At the vdW-DF2 level, a 2D sheet of MoReS3Te [Pm] (1 monolayer) (remark: doubtful: it includes the strain energy of another functional's geometry) shows an energy of formation of -0.29 eV/atom.